{"compound": "V6CoSn", "space_group": "Pm-3", "method": "r²SCAN", "states at the Fermi level per eV per atom of its element (V 3d)": 1.20, "states at the Fermi level per eV per atom of its element (Co 3d)": 0.56, "states at the Fermi level per eV per atom of its element (Sn 5s)": 0.027, "states at the Fermi level per eV per atom of its element (Sn 5p)": 0.14}
{"compound": "SrIrZn2", "space_group": "Cmcm", "method": "r²SCAN", "states at the Fermi level per eV per atom of its element (Sr 4d)": 0.59, "states at the Fermi level per eV per atom of its element (Ir 5d)": 0.60, "states at the Fermi level per eV per atom of its element (Zn 3d)": 0.016}
{"compound": "YPt6Cu6", "space_group": "Immm", "method": "r²SCAN", "states at the Fermi level per eV per atom of its element (Y 4d)": 0.27, "states at the Fermi level per eV per atom of its element (Pt 5d)": 0.30, "states at the Fermi level per eV per atom of its element (Cu 3d)": 0.12}
{"compound": "Pd2AuZn5", "space_group": "I4/mmm", "method": "r²SCAN", "states at the Fermi level per eV per atom of its element (Pd 4d)": 0.24, "states at the Fermi level per eV per atom of its element (Au 5d)": 0.056, "states at the Fermi level per eV per atom of its element (Zn 3d)": 0.006}
{"compound": "HfRuSn", "space_group": "Pnma", "method": "r²SCAN", "states at the Fermi level per eV per atom of its element (Hf 5d)": 0.25, "states at the Fermi level per eV per atom of its element (Ru 4d)": 0.22, "states at the Fermi level per eV per atom of its element (Sn 5s)": 0.008, "states at the Fermi level per eV per atom of its element (Sn 5p)": 0.058}
{"compound": "Pd3Pt4Zn2", "space_group": "C2/m", "method": "r²SCAN", "states at the Fermi level per eV per atom of its element (Pd 4d)": 0.66, "states at the Fermi level per eV per atom of its element (Pt 5d)": 1.07, "states at the Fermi level per eV per atom of its element (Zn 3d)": 0.005}
{"compound": "ordered Ni3Sn0.5Ge0.5", "space_group": "P-6m2", "method": "r²SCAN", "states at the Fermi level per eV per atom of its element (Ni 3d)": 0.56, "states at the Fermi level per eV per atom of its element (Sn 5s)": 0.048, "states at the Fermi level per eV per atom of its element (Sn 5p)": 0.19, "states at the Fermi level per eV per atom of its element (Ge 4s)": 0.043, "states at the Fermi level per eV per atom of its element (Ge 4p)": 0.25}
{"compound": "La2NiBi4", "space_group": "P-4m2", "method": "r2SCAN+rVV10", "states at the Fermi level per eV per atom of its element (La 5d)": 0.43, "states at the Fermi level per eV per atom of its element (La 4f)": 0.094, "states at the Fermi level per eV per atom of its element (Ni 3d)": 0.73, "states at the Fermi level per eV per atom of its element (Bi 6s)": 0.018, "states at the Fermi level per eV per atom of its element (Bi 6p)": 0.40}
{"compound": "ZnInSb2", "space_group": "I-42d", "method": "r2SCAN+rVV10", "states at the Fermi level per eV per atom of its element (Zn 3d)": 0.036, "states at the Fermi level per eV per atom of its element (In 5s)": 0.014, "states at the Fermi level per eV per atom of its element (In 5p)": 0.22, "states at the Fermi level per eV per atom of its element (Sb 5s)": 0.017, "states at the Fermi level per eV per atom of its element (Sb 5p)": 0.88}
{"compound": "Mg2RuSi2", "space_group": "C2/m", "method": "r²SCAN", "states at the Fermi level per eV per atom of its element (Ru 4d)": 0.70, "states at the Fermi level per eV per atom of its element (Si 3p)": 0.35}
{"compound": "Y8IrIn3", "space_group": "P6_3mc", "method": "r²SCAN", "states at the Fermi level per eV per atom of its element (Y 4d)": 0.096, "states at the Fermi level per eV per atom of its element (Ir 5d)": 0.024, "states at the Fermi level per eV per atom of its element (In 5s)": 0.003, "states at the Fermi level per eV per atom of its element (In 5p)": 0.042}
{"compound": "In12Ga2Sn5", "space_group": "C2/m", "method": "r²SCAN", "states at the Fermi level per eV per atom of its element (In 5s)": 0.13, "states at the Fermi level per eV per atom of its element (In 5p)": 0.32, "states at the Fermi level per eV per atom of its element (Ga 4s)": 0.096, "states at the Fermi level per eV per atom of its element (Ga 4p)": 0.27, "states at the Fermi level per eV per atom of its element (Sn 5s)": 0.083, "states at the Fermi level per eV per atom of its element (Sn 5p)": 0.42}